Simulation summary

a-SiO2 slab with 4.1 OH per nm² following Mo(CO)6 → Mo(CO)5(ads) + CO(g), reaction Mo(CO)5* + H2 → Mo(CO)5(H2) (which leaves the surface), in-plane cell area 1.45 nm², pressure of the gas 10 Pa; transition-state theory on HSE06-D3(BJ)//r²SCAN+rVV10 (remark: not checked against measurements; one patch of a glass that a learned potential made; the slab has a lower form); Arrhenius activation energy of the reaction from the adsorbed state (250 °C) 0.40 eV; log10 of the rate constant of the reaction from the adsorbed state in s⁻¹ (250 °C) 6.8; log10 of the reverse rate constant in s⁻¹ (250 °C) 10.0; Arrhenius activation energy of desorption of the gaseous product (250 °C) 0.86 eV; log10 of the rate constant of desorption of the gaseous product in s⁻¹ (250 °C) 9.8; log10 of the reaction probability per collision (250 °C) -4.8
F/NH-terminated amorphous Si$_3$N$_4$ (4.3 F nm⁻², 4.3 NH nm⁻²), reaction SiMe3(NMe2) → SiMe3* + NMe2* (opening one of the surface's Si-N bonds; SiMe3(NMe2) = (dimethylamino)trimethylsilane), 1.16 nm² cell, gas at 10 Pa; transition-state theory on r²SCAN+rVV10 (remark: this method missed its lab check on sticking probabilities; its edge-sharing tetrahedra may be unusually reactive; one patch of a glass that a learned potential made; the saddle covers only part of the step; the slab has a lower form; with estimated vibrations); Arrhenius activation energy of the reaction from the adsorbed state (250 °C) 1.03 eV; log10 of the prefactor of the reaction from the adsorbed state in s⁻¹ (250 °C) 10.6; log10 of the rate constant of the reaction from the adsorbed state in s⁻¹ (250 °C) 0.6; log10 of the reverse rate constant in s⁻¹ (250 °C) 2.8; log10 of the forward rate per site in s⁻¹, ignoring the reverse reaction (250 °C) -6.9
bare W(110), reaction Hf(OtBu)4 → C16H35HfO4* + H* (by C-H scission; Hf(OtBu)4 = tetrakis(tert-butoxo)hafnium) at a full inhibitor layer of ethanol (bound by EtOH → C2H5O* + ½ H2; 6.7 per nm²), 1.48 nm² cell, gas at 10 Pa; transition-state theory on optB88-vdW//r²SCAN+rVV10 (remark: not checked against measurements; an unconfirmed saddle; with estimated vibrations); Arrhenius activation energy of the reaction from the adsorbed state (250 °C) 2.55 eV; log10 of the rate constant of the reaction from the adsorbed state in s⁻¹ (250 °C) -14.8; log10 of the reaction probability per collision (250 °C) -26.1
OH-terminated amorphous HfO$_2$ (6.7 OH nm⁻²), reaction O-H* + HfI4 → O-HfI3* + HI at a full inhibitor layer of acetylacetone (enol) (bound by Hacac + OH* → C5H7O2* + H2O; 3.3 per nm²), less one molecule per cell,, 1.19 nm² cell, gas at 10 Pa; transition-state theory on optB88-vdW//r²SCAN+rVV10 (remark: not checked against measurements; an unconfirmed saddle; one patch of a glass that a learned potential made; with estimated vibrations); Arrhenius activation energy of the reaction from the adsorbed state (250 °C) 1.13 eV; log10 of the rate constant of the reaction from the adsorbed state in s⁻¹ (250 °C) 2.2; log10 of the reverse rate constant in s⁻¹ (250 °C) -1.2; log10 of the reaction probability per collision (250 °C) -3.6
Ru(0001), with a full layer of H in fcc hollows, reaction Ru(EtCp)2 → C14H17Ru* + H* (by C-H scission; Ru(EtCp)2 = bis(ethylcyclopentadienyl)ruthenium), 1.01 nm² cell, gas at 10 Pa; transition-state theory on optB88-vdW//r²SCAN+rVV10 (remark: r2SCAN+rVV10 missed its lab check on sticking probabilities; another reaction may be faster); Arrhenius activation energy of the reaction from the adsorbed state (250 °C) 1.71 eV; log10 of the rate constant of the reaction from the adsorbed state in s⁻¹ (250 °C) -4.4; log10 of the reverse rate constant in s⁻¹ (250 °C) 12.9; log10 of the reaction probability per collision (250 °C) -11.9
bare TiN(100) surface, reaction MoCl5 → MoCl4* + Cl* at a full inhibitor layer of methanethiol (bound by MeSH → CH3S* + ½ H2; 6.2 per nm²), less one molecule per cell,, 1.78 nm² cell, gas at 10 Pa; transition-state theory on optB88-vdW//r²SCAN+rVV10 (remark: not checked against measurements; from a constrained structure, not a true saddle; its electronic state is in doubt; the adsorbed precursor is ionized, so this holds only at about one per cell; the rate leaves out the wait in a deeper state, so may be far too fast; the top may be a constrained point on the way into the layer; with estimated vibrations); Arrhenius activation energy of the reaction from the adsorbed state (400 °C) 0.14 eV; log10 of the rate constant of the reaction from the adsorbed state in s⁻¹ (400 °C) 11.1; log10 of the forward rate per site in s⁻¹, ignoring the reverse reaction (400 °C) 4.1
OH-terminated amorphous Al$_2$O$_3$ (7.2 OH nm⁻²), reaction C3H9OSi* + H2O → C3H10OSi + OH* at a full inhibitor layer of (dimethylamino)trimethylsilane (bound by SiMe3(NMe2) + H* → SiC3H9* + C2H7N; 2.7 per nm²), 1.11 nm² cell, gas at 10 Pa; transition-state theory on optB88-vdW//r²SCAN+rVV10 (remark: r2SCAN+rVV10 missed its lab check on layers' densities and losses; a higher saddle may lie on the way; one patch of a glass that a learned potential made; other bonds change too; the slab has a lower form); Arrhenius activation energy of the reaction from the adsorbed state (250 °C) 1.20 eV; log10 of the rate constant of the reaction from the adsorbed state in s⁻¹ (250 °C) 1.1; log10 of the reverse rate constant in s⁻¹ (250 °C) 5.7; log10 of the reaction probability per collision (250 °C) -8.8
bare Cu(111), reaction [C2H4S]H* + RuO4 → [C2H4S]ORuO2(OH)* at a full inhibitor layer of ethanethiol (bound by EtSH → C2H5S* + ½ H2; 6.1 per nm²), 1.48 nm² cell, gas at 10 Pa; transition-state theory on optB88-vdW//r²SCAN+rVV10 (remark: not checked against measurements; each molecule is taken to wait as the bound ion; the adsorbed precursor is ionized, so this holds only at about one per cell; with estimated vibrations); Arrhenius activation energy of the reaction from the adsorbed state (250 °C) 1.11 eV; log10 of the rate constant of the reaction from the adsorbed state in s⁻¹ (250 °C) 0.9
clean Mo(110), reaction OctPO3H2 → C8H18O3P* + H* (by O-H scission; OctPO3H2 = octylphosphonic acid), 1.54 nm² cell, gas at 10 Pa; transition-state theory on optB88-vdW//r²SCAN+rVV10 (remark: r2SCAN+rVV10 missed its lab check on sticking probabilities; crowded by its periodic images); Arrhenius activation energy of the reaction from the adsorbed state (250 °C) 0.02 eV; log10 of the rate constant of the reaction from the adsorbed state in s⁻¹ (250 °C) 12.6; log10 of the reverse rate constant in s⁻¹ (250 °C) -3.5; log10 of the reaction probability per collision (250 °C) 0.0